{"compound": "Hf2=O• dangling bond near the a-HfO₂/1L WS₂ interface", "system": "z = 1.2 Å into amorphous HfO₂, with z = 0 at interface 1", "method": "HSE06+D3(BJ)", "remark": "one site in one model; this method missed its lab check", "trap level Et(0/-1) measured from EV of the WS₂ monolayer [eV]": 0.00, "transition level below conduction band of monolayer WS2 (0/-1) [eV]": 2.07, "(0/-1) charge transition level above the VBM of amorphous HfO₂ [eV]": 1.26, "EC − Et (0/-1, a-HfO₂) [eV]": 4.29}